Simulation summary

crystal & space group & system & functional & remark & result \\
\hline
Y6NiPdAg4 & C2/m & - & TM & - & mean atomic volume 22.2 Å^3/atom \\
trirutile-type Bi$_2$MgO$_6$ & - & +3% uniaxial strain along [001], other dimensions held & DFT-PBEsol & without LO-TO splitting & highest phonon wavenumber at q = 0 (without LO–TO splitting) 612 cm⁻¹ \\